First-principles data

We ran r²SCAN+D4 on ClGa4P3S in No. 62 and found that its energy of formation is -0.71 eV/atom. When ScTe4 in No. 124 is calculated with r²SCAN+rVV10, the energy of formation is -0.65 eV/atom. When F5Hg3OTa in No. 8 is calculated with r²SCAN+rVV10, the energy of formation is -2.24 eV/atom. We ran r²SCAN on BaP2Re2 in No. 139 and found that its energy of formation is -0.63 eV/atom.